| compound | symmetry | system | method | result |
|---|---|---|---|---|
| Li2CdSiO4 | Pmn21 | (010) surface | r2SCAN | VBM depth below vacuum 6.2 eV |
| ErTi2Fe9 | R-3m, No. 166 | - | r2SCAN | mean energy for a set of vacant lattice sites 2.21 eV |